GaN, W_Ga center, charge +2, spin 1/2, about Cs symmetry, nucleus: Ga with 4 N at 1.92 to 2.00 Å, 3.27 Å from the atom with the most spin, mean of 2 alike / r2SCAN on HSE06 geometries (remark: the isotropic part lacks core polarization; in a test radical the isotropic part was over 25% off the all-electron value) / Fermi contact term for ⁶⁹Ga: 133 MHz / ⁶⁹Ga anisotropic hyperfine parameter b (A∥ = a + 2b): 7.22 MHz